{"formula": "In₂Ga₅As₆Sb", "sg": "R3m", "case": "neutral antisite Ga on the In sublattice (next to 4 As), 42-atom cell, from the pure elements", "xc": "GGA-PBEsol", "remark": "doubtful: it relaxed to a cell whose proportions differ from the given one's by over 8%", "defect formation enthalpy ΔHf [eV]": -0.35}
{"formula": "MnNiCu2", "sg": "I4/mmm", "xc": "MACE-MPA-0 (machine-learned potential)", "formation enthalpy [eV/atom]": -0.03}